* pristine Cu(111), tetrakis(dimethylamido)hafnium adsorbed on a full inhibitor layer of 1-hexyne (bound by BuCCH → C6H9* + ½ H2; 6.1 per nm²), less one molecule per cell,, cell footprint 1.48 nm²: transition-state theory on r2SCAN+rVV10 (remark: not checked against measurements; the reference layer relaxed to a lower form; with estimated vibrations) Arrhenius activation energy of molecular desorption at 250 °C 0.69 eV, log10(ν_des / s⁻¹) for desorption of the intact molecule at 250 °C 19.1, log10(k_des/s⁻¹) for molecular desorption at 150 °C 10.8, log10(k_des/s⁻¹) for molecular desorption at 250 °C 12.4
* wurtzite GaN (P63mc, hexagonal), K incorporated on the Ga sublattice, q = -2, without phonon-carrier scattering, orientational average: PBEsol (partly with r2SCAN force constants) + T-matrix and Boltzmann transport (remark: the same calculation in r2SCAN missed its lab check on dopants that give free carriers; the defect's scattering is probably a little low) defect density required to reduce the lattice thermal conductivity by 10% at room temperature 4.1e+18 cm⁻³, defect density required to reduce the lattice thermal conductivity by 50% at room temperature 6e+19 cm⁻³
* NiAs-type VP: optB88-vdW//rev-vdW-DF2 (remark: not checked against measurements) formation energy (from solid V and black phosphorus) -0.8 eV/atom
* ZnInGaO4 (R3m), W on Ga's site, ordered model, charge +3, no free-carrier scattering, 1e20 defects/cm³, averaged over directions: HSE06 (partly with r2SCAN force constants) + T-matrix and Boltzmann transport (remark: the same calculation in r2SCAN missed its lab check on dopants that give free carriers; the defect's scattering is probably a little low; the real, disordered material conducts heat much less well) κ_L (300 K, defect IFC perturbation only) 20.0 W/(m·K)
* substitutional W on the Cu sublattice at the Σ5 (310)/[001] STGB in θ-CuAl2, in the boundary plane on an Cu site, 1 solute per 0.91 nm²: r²SCAN (remark: not checked against measurements) segregation energy from substitutional solution in the CuAl2 bulk (negative when the solute is bound) -0.11 eV
* Si(111):H (1 H per top Si) + 1.7 HF/nm², recoil ejection of SiHF2 from the surface, recoil group: whole SiHF2, direction: outward normal, surface attachment: 1 Si-Si bond, depth of group's Si below highest atom: 0.65 Å, cell: 1.15 nm², temperature: 0 K: PBEsol on r2SCAN geometries (remark: the same calculation in r2SCAN missed its lab check on differences between elements' cohesive energies) energy required to fully detach neutral SiHF2 without re-optimisation of either fragment 3.06 eV
* ZnO (space group P63mc) doped with 1.2×10²¹ cm⁻³ La (2.78% of the Zn sublattice), neutral dopants in a periodic supercell, undoped r2SCAN lattice parameters, without SOC: LAK on r2SCAN geometries (remark: not checked against measurements) n/N_D 1
* dehydrated surface of amorphous SiO2 bearing strained, exposed Si centers and 1.4 free OH groups per square nanometer, Mo(CO)6 adsorbed, cell footprint 1.45 nm²: optB88-vdW//r2SCAN+rVV10 (remark: not checked against measurements; one patch of a glass that a learned potential made; the slab has a lower form) E_ads of the molecule (negative = bound) -0.83 eV
* wurtzite AlN with Sc on 41.7% of the cation sites, (0001) film at 0% biaxial strain, one quasi-random Al28Sc20N48 cell, uniform polarization reversal through the layered hexagonal structure: PBEsol (remark: not checked against measurements) ferroelectric switching energy barrier 122.0 meV per formula unit, end-point energy difference of the switching path (final minus initial) at fixed dopant arrangement -2.2 meV per formula unit
* interstitial N2 molecule in amorphous In-Ga-Zn oxide (In:Ga:Zn = 1:3:2), at a void-edge site hosting molecular N2 at q = 0, neither N coordinated to a metal, E_F = E_C, N2 gas reference: HSE06 (relaxed in HSE06) (remark: a learned potential made the glass; not checked against measurements; without dispersion; one site in one model) formation energy at charge 0 0.91 eV
* product adduct in the gas-phase ligand-exchange reaction of HfF4 with AlCl3 to give HfClF3 and AlCl2F, in the singlet electronic state: ωB97X-D3(BJ) d(Hf–F) for the bond broken by the reaction 2.15 angstrom, Hf-F Mayer bond order (bond broken by the reaction) 0.42, d(Al–Cl) for the bond broken by the reaction 4.37 angstrom, Al-Cl Mayer bond order (bond broken by the reaction) 0.00, r_Hf–Cl (bond formed during the reaction) 2.32 angstrom, MBO of the Hf–Cl bond that forms in the reaction 1.18
* anatase TiO2 with 2 Sc for Ti and 1 Mo for Ti in 16 formula units, lowest arrangement found, stress-free, space group P-4m2, the ideal anatase cell's axes a ≤ b: r2SCAN+rVV10 (remark: not checked against measurements) a 3.796 angstrom, b 3.796 angstrom, unit cell parameter c 9.673 angstrom, V per formula unit 34.85 Å³
* the gas-phase dissociative electron attachment e⁻ + MoBr2(CO)3 → MoBr2(CO)2⁻ + CO: B2GP-PLYP-D3(BJ)//ωB97X-D3(BJ) (remark: not checked against measurements; a ground state's spin is unsure) reaction threshold energy from thermochemistry at 0 K -1.93 eV
* gas-phase reaction RuH2(CO)4 → RuH2(CO)3 + CO: CCSD(T)//PBE0-D3(BJ) bond dissociation energy at 298 K (as an enthalpy) 152.7 kJ/mol
* the gas-phase reaction Si(CH3)3(N(CH3)2) + Si(NH2)4 → Si(CH3)3(NH2) + Si(NH2)3(N(CH3)2), second reactant: a molecular model of an amino group; surface modeled: silicon nitride: ωB97M-V//ωB97X-D3(BJ) (remark: not checked against measurements) ΔH_TS (298 K, singlet, step 2 of 2, vs. separated reactants) 103.6 kJ/mol
* the gas-phase dissociative electron attachment e⁻ + Si(iPr)F2 → Si(iPr)F⁻ + F: PBE0-D3(BJ)//ωB97X-D3(BJ) (remark: not checked against measurements) reaction threshold energy from thermochemistry at 0 K 4.59 eV
* Mg in place of one Co atom 0.1 Å below the Co/Si-terminated CoSi(100) surface, Mg relaxes off the site: rev-vdW-DF2 (remark: this method missed its lab check on pure metals; the clean slab may be magnetic) E_sub (Mg from Mg(s), Co to FM Co(s)) 0.17 eV
* polar orthorhombic (Pca21) Hf0.5Zr0.5O2 with Mg on 6.25% of the cation sites and compensating vacancies on 3.12% of the O sites, stress-free, one quasi-random Hf15Zr15Mg2O62 cell, uniform polarization reversal with the polar and spacer layers swapping roles: r2SCAN+rVV10 (remark: this method missed its lab check; real films switch at far lower fields) E_c,int from the path's maximum slope, forward direction 9.2 MV/cm, backward-switching intrinsic E_c, from the steepest gradient of the energy–polarization path 5.2 MV/cm
* polar orthorhombic (Pca21) Hf0.5Zr0.5O2 with Ti on 6.25% of the cation sites, (111) film at -3% biaxial strain, one quasi-random Hf15Zr15Ti2O64 cell, uniform polarization reversal with the polar and spacer layers swapping roles: r²SCAN (remark: the same calculation in r2SCAN+rVV10 missed its lab check; real films switch at far lower fields) E_c,int from the path's maximum slope, forward direction 11.0 MV/cm, backward-switching intrinsic E_c, from the steepest gradient of the energy–polarization path 11.0 MV/cm
* the intermediate in the aqueous cleavage of the Si-H bond of SiH(SiH3)2-H (a cluster model of silicon) by two HF, 3 further explicit waters, etchant at 1 mol/L, its parts already together, associative path; at this point: adduct: ωB97M-V/SMD//B3LYP-D4 WBI(Si–H_leaving) 0.62, IAO-derived charge of the silicon center 0.46 e, leaving-hydrogen IAO charge -0.29 e, Si–F Wiberg index for the newly created bond 0.31
* the reaction MoCp(CO)2(NO)* → MoCp(CO)2* + NO* on Mo(110): rev-vdW-DF2 (remark: this method puts whole depositions too far uphill) reaction energy with each species adsorbed separately -0.37 eV
* single Sn atom on freestanding monolayer h-BN with one N vacancy: rev-vdW-DF2 on r2SCAN+rVV10 geometries (remark: not checked against measurements) through-layer migration barrier for an atom landing on the upper face, relative to its landing site 5.27 eV, penetration barrier from below, relative to the landing site 5.27 eV
* gaseous MoCl4(NEt2)⁺, singlet, cation of: tetrachloro(diethylamido)molybdenum: r2SCAN-D4//ωB97X-D3(BJ) (remark: the ion is at best metastable) triplet energy relative to the singlet (without ZPE) 0.56 eV
* ion-pair production in the gas phase (e + BCl2 → BCl⁺ + Cl⁻ + e): PBE0-D3(BJ)//ωB97X-D3(BJ) (remark: not checked against measurements) reaction threshold energy from thermochemistry at 0 K 9.96 eV